Simulation summary

Calculations on a Zn atom (bonded to 4 O; 3.55 Å from the defect) at an O vacancy holding one H (charge -1; as H on metal; the missing O was bonded to 2 Ga and 1 Zn; nearest metals In at 2.0 Å, In at 2.1 Å, In at 2.4 Å, Ga at 2.8 Å and Ga at 3.5 Å) in amorphous InGaZnO4 with r2SCAN meta-GGA (remark: not checked against measurements; a learned potential made the glass; it may ionize in a larger cell; metals trap two of the electrons, and in HSE06 such forms are almost never as stable as charge +1; without the cell's charged background, about 0.2 eV higher per unit of positive charge; with the core hole its sign may differ) yield an initial-state chemical shift of the Zn 1s binding energy from its mean in the defect-free film of 0.40 eV and a defect-induced initial-state shift in the Zn 1s binding energy of the same atom of -0.06 eV.